First-principles data

TiGeO4 (space group Pmn21, orthorhombic)
functional: r²SCAN
electronic permittivity: 5.38
lowest optical vibration at Γ: 107 cm⁻¹
highest vibration at Γ, with the longitudinal shift: 838 cm⁻¹
lowest polar vibration: 108 cm⁻¹
static birefringence: 5.07

MnGeB2O6 (space group P312, trigonal), temperature: 300
functional: Boltzmann equation in PET-OMat, on a structure that the potential relaxed and DFT didn't
mean lattice thermal conductivity at 300 K by the Boltzmann equation in a learned potential: 8.91 W/(m K)
lattice thermal conductivity in its best direction at 300 K by the Boltzmann equation in a learned potential: 9.67 W/(m K)
lattice thermal conductivity in its worst direction at 300 K by the Boltzmann equation in a learned potential: 7.37 W/(m K)
ratio of the best direction's lattice thermal conductivity to the worst's at 300 K by the Boltzmann equation in a learned potential: 1.31
mean lattice thermal conductivity with one isotope of each element at 300 K by the Boltzmann equation in a learned potential: 9.05 W/(m K)
mean width of the phonons, as a share of their frequency, at 300 K by the Boltzmann equation in a learned potential: 1.61 %

Ti5Al8B26 (space group P6/mmm, hexagonal)
functional: r²SCAN
density: 3.70 g/cm³
energy above competing phases: 20 meV/atom
cohesive energy: 5.91 eV/atom
states at Fermi level: 0.14 per eV per atom

ZnBeSi2N4 (space group I-4), (112) surface
functional: r²SCAN
remark: may be polar
surface energy: 3.01 J/m²

Cu2GeO3 (space group Pmmn, orthorhombic)
functional: r2SCAN+U+rVV10
volume: 11.2 Å³ per atom

Cs2Sr2SbAsO6 (space group P21, monoclinic), temperature: 300
functional: Boltzmann equation in r2SCAN
mean lattice thermal conductivity in r2SCAN at 300 K: 0.55 W/(m K)
lattice thermal conductivity in its worst direction at 300 K by the Boltzmann equation in r2SCAN: 0.52 W/(m K)
ratio of the best direction's lattice thermal conductivity to the worst's at 300 K by the Boltzmann equation in r2SCAN: 1.09
mean width of the phonons, as a share of their frequency, at 300 K by the Boltzmann equation in r2SCAN: 5.90 %
share of the lattice thermal conductivity that is tunnelling between modes at 300 K by the Boltzmann equation in r2SCAN: 35.66 %

Rb2CdZn2GeTe6(001) (space group C2/c, monoclinic)
functional: r²SCAN
surface energy: 0.15 J/m²

Pr2O2Se (space group P-3m1, trigonal)
functional: r2SCAN+rVV10
formation energy: -3.30 eV per atom

SnS (space group P213, cubic), temperature: 300, carriers: holes, doping: 19
functional: r²SCAN
mobility of holes at 300 K by AMSET along the second-best axis: 16 cm²/(V s)
share of polar phonons in the pure crystal's scattering of holes at 300 K: 84 %
rate at which polar phonons scatter holes in the pure crystal at 300 K: 62.0 per ps
mobility with 10¹⁹ holes per cm³ at 300 K by AMSET: 13 cm²/(V s)
conductivity with 10¹⁹ holes per cm³ at 300 K by AMSET: 20 S/cm
peak power factor with holes at 300 K by AMSET along the best axis: 17.1 μW/(cm K²)

CsPO3 (space group P-421c, tetragonal)
functional: r²SCAN
shear modulus: 10 GPa
Young's modulus: 25 GPa

Mg12HfV4O18 (space group P2/m), temperature: 300
functional: Boltzmann equation in r2SCAN+U
mean width of the phonons, as a share of their frequency, in r2SCAN+U at 300 K: 0.8 %
share of the lattice thermal conductivity that is tunnelling between modes at 300 K by the Boltzmann equation in r2SCAN+U: 8.63 %

HgCd2PoTe2 (space group P3m1)
functional: r2SCAN+rVV10
calculated band gap: 0.00 eV

Rb3PO4 (space group Pnma, orthorhombic)
functional: r²SCAN
bulk modulus: 38 GPa

AgAlSnSe4(121) (space group I-4, tetragonal)
functional: r2SCAN+rVV10
surface energy: 0.59 J/m²

PtSiS (space group P213, cubic)
functional: r2SCANh
calculated band gap: 2.05 eV

CsCuZrSe3 (space group Cmcm)
functional: r2SCAN+rVV10
density: 5.50 g/cm³
energy above competing phases: -87 meV/atom
cohesive energy: 4.50 eV/atom

In3Se4 (space group Fd-3m, cubic)
functional: r²SCAN
volume: 27.7 Å³ per atom

Pt2InBi (space group P-6m2, hexagonal)
functional: r²SCAN
volume: 21.6 Å³ per atom

Zr4TiSnO12 (space group P21, monoclinic)
functional: r²SCAN
change of the mean refractive index with pressure: 1.06 10⁻³ per GPa
largest stress-optic coefficient: 10.07 per TPa
largest acousto-optic figure of merit for longitudinal sound: 1.42 10⁻¹⁵ s³/kg
largest Brillouin figure n⁷p²/ρv: 120.5 10⁻⁹ m² s/kg

Bi4CuSnIr7Se11 (space group R3, rhombohedral)
functional: HSE
calculated least direct gap: 1.36 eV

Tc5Si3(211) (space group I4/mcm, tetragonal)
functional: GGA-PBEsol
work function: 4.78 eV

RbErSbF7 (space group P-1, triclinic)
functional: r2SCAN+rVV10
remark: 4f moments left out
net magnetic moment: 0.00 μB per atom

Hf2Mn3Co (space group P4332, cubic)
functional: r2SCAN, quasi-harmonic to first order
mean linear thermal expansion at 300 K by r2SCAN: 9.5 10⁻⁶/K
mean linear thermal expansion from 300 to 1000 K by r2SCAN: 9.8 10⁻⁶/K
mean Grüneisen parameter at 300 K by r2SCAN: 1.27
thermal pressure coefficient at 300 K by r2SCAN: 3.23 MPa/K

ordered Cs3In0.5Ga0.5Sb2 (space group P21/m, monoclinic)
functional: r²SCAN
shear modulus: 4 GPa
Young's modulus: 11 GPa

Si8BC8P (space group P3m1, trigonal)
functional: HSE
remark: or more
hole mass in HSE06, in the heaviest direction: 50 mₑ

half-Heusler HfPdSn (space group F-43m)
functional: r²SCAN
bulk modulus: 135 GPa

Na3Pd (space group Pnma, orthorhombic)
functional: r2SCAN, from the optical spectrum
plasma energy of the free electrons: 3.85 eV

TaWCr (space group Imma, orthorhombic)
functional: GGA-PBEsol
shear modulus: 87 GPa
Young's modulus: 234 GPa

NiIrSi (space group Pnma, orthorhombic)
functional: r²SCAN
volume: 12.1 Å³ per atom

GaSb-I
functional: DD-r2SCANH with spin-orbit coupling
excess of the least direct gap over the band gap by DD-r2SCANH: 0.00 eV

Ti5C4H (space group C2/m, monoclinic)
functional: r²SCAN
net magnetic moment: 0.00 μB per atom

KLaSn3Se5(11-20) (space group R3m, rhombohedral)
functional: r²SCAN
surface energy: 0.40 J/m²